Computed values

Formula, Symmetry, Theory, Remark, Result
Rb2Hg3Cl8, C2/m, r2SCAN, -, band gap E_g neglecting spin-orbit coupling (r2SCAN) 3.30 eV
BaYAgTe2Se, C2/m, r2SCAN+rVV10, -, energy offset between the first and second valence bands 0.12 eV
LiCaYS3, C2/m, r2SCAN, -, conduction-band effective mass 0.44 m₀
Rb2Hg3Br8, C2/m, r2SCAN+rVV10, -, volume per atom 36.2 Å^3/atom
CuNiS2, Pmn21, r2SCAN, -, volume per atom 15.2 Å^3/atom
C18H14OS2, P-1, r2SCAN+rVV10, -, volume per atom 10.0 Å^3/atom
Mg3Ag4, I4/mmm, r2SCAN, "metallic, and in good metals electrons carry most of the heat", "bulk-to-shear modulus ratio 2.68; compressional wave velocity 4.08 km/s; shear sound velocity 2.04 km/s; mean sound speed 2.29 km/s; Debye temperature 260 K; κ_ph,min 0.66 W/m-K"
Fr5PaO5, C2/m, r2SCAN+rVV10, -, computed min. direct gap 1.52 eV; computed energy gap including spin-orbit interaction 1.31 eV; computed E_g^dir (with SOC) 1.39 eV
CrNi2, I4/mmm, r2SCAN, -, μ_0M_s 0.19 T; spin polarisation P(E_F) -3 %
C15H17BrO3S, P-1, r2SCAN+rVV10, -, formation energy from the elements -0.20 eV atom⁻¹
FeF3·9H2O, R3, r2SCAN+U+rVV10 shifted to the HSE06 gap, -, direct optical absorption onset E_onset at 1 μm⁻¹ 5.11 eV; computed energy difference ΔE (absorption onset minus band gap) 0.38 eV; direct optical absorption onset E_onset at 10 μm⁻¹ 5.11 eV; coefficient of direct absorption for 589 nm light 0.00 per μm; η_max of an ideal 0.5 μm thick solar cell (direct transitions only) 0.0 %
Pd4GaAl3, R3, r2SCAN, -, formation energy from the elements -0.86 eV atom⁻¹